Computed values

At the HISS level, an O vacancy with extra SH, near the a-HfO2/a-In2O3 interface (0.6 Å into the amorphous In2O3 from interface 1) (remark: one site in one model; shallow levels aren't counted; the passivant doesn't stay bonded at the defect; includes a wider rearrangement of the stack; a more oxidized form may be more stable; its depth differs with its charge) shows a stable defect charge at E_F − E_V = 0, with E_V that of a-In2O3 of 6 e.